1. cubic Rb₂SrMnBr₆ (#225): r²SCAN with spin–orbit coupling orbital moment μL of Mn with magnetisation parallel to [1 1 1̄] 0.012 Bohr magnetons, orbital moment μL of Mn with magnetisation parallel to [1 1̄ 0] 0.012 Bohr magnetons
2. tetragonal FePd₂ (#139): r²SCAN with spin–orbit coupling orbital moment μL of Fe for spins parallel to the c axis 0.057 Bohr magnetons, orbital moment μL of Pd for spins parallel to the c axis 0.029 Bohr magnetons, μ_orb of Fe (spins ∥ a) 0.052 Bohr magnetons, μ_orb of Pd (spins ∥ a) 0.033 Bohr magnetons
3. monoclinic V₂FePt₈ (#12): r²SCAN with spin–orbit coupling orbital moment μL of V with magnetisation parallel to [3 0 1̄] 0.068 Bohr magnetons, orbital moment μL of Fe with magnetisation parallel to [3 0 1̄] 0.084 Bohr magnetons, m_orb(Fe) for M ∥ b 0.078 Bohr magnetons
4. triclinic FeCo₇Rh₂ (#2): r²SCAN with spin–orbit coupling mL(Fe) with the spin axis along [0.88 1 0.43] 0.059 Bohr magnetons, mL(Rh) with the spin axis along [0.88 1 0.43] 0.056 Bohr magnetons, mL(Fe) with the spin axis along [1 −0.88 0.55] 0.061 Bohr magnetons, mL(Rh) with the spin axis along [1 −0.88 0.55] 0.055 Bohr magnetons
5. tetragonal LiRuCl₂F₄ (#113): r²SCAN with spin–orbit coupling orbital moment μL of Ru for spins parallel to the c axis -0.012 Bohr magnetons, orbital moment μL of Ru with magnetisation parallel to [1 1̄ 0] -0.006 Bohr magnetons, orbital moment μL of Cl with magnetisation parallel to [1 1̄ 0] 0.010 Bohr magnetons
6. rhombohedral CrVS₃ (#148): r²SCAN with spin–orbit coupling mL(Cr) with the spin axis along [−0.57 1 0.33] -0.013 Bohr magnetons, mL(V) with the spin axis along [−0.57 1 0.33] -0.025 Bohr magnetons, mL(Cr) with the spin axis along [0.81 1 −0.17] -0.014 Bohr magnetons, mL(V) with the spin axis along [0.81 1 −0.17] -0.023 Bohr magnetons
7. orthorhombic Ti₂Ni₃Rh₃ (#47): r²SCAN with spin–orbit coupling m_orb(Ti) for M ∥ b -0.004 Bohr magnetons
8. Tl3CrSb2Se6 (C2/m): r²SCAN with spin–orbit coupling mL(Cr) with the spin axis along [1 0 −0.47] -0.008 Bohr magnetons, mL(Sb) with the spin axis along [1 0 −0.47] -0.003 Bohr magnetons, m_orb(Cr) for M ∥ b -0.011 Bohr magnetons, m_orb(Sb) for M ∥ b -0.002 Bohr magnetons